- F-43m ZnTe(110) on F-43m ScPdSb(100), fit 3: r2SCAN+rVV10 with HSE06 band edges ΔE<sub>v</sub> (ZnTe relative to ScPdSb) -1.05 eV, ΔE<sub>c</sub> (ZnTe relative to ScPdSb) 0.588 eV
- rhombohedral MgTiO<sub>3</sub> (0001)/rhombohedral ZnTiO<sub>3</sub> (0001) heterojunction: r2SCAN+rVV10 with HSE06 band edges ΔE<sub>v</sub> (MgTiO<sub>3</sub> relative to ZnTiO<sub>3</sub>) -0.0516 eV, ΔE<sub>c</sub> (MgTiO<sub>3</sub> relative to ZnTiO<sub>3</sub>) 0.454 eV